Task: estimate the r2SCAN result for the (0 1 0) surface of wollastonite (monocalcium silicate) (No. 2) (Si-terminated, with CaO beneath, from the bulk band edges).
Answer: valence band maximum below the vacuum level 5.9 eV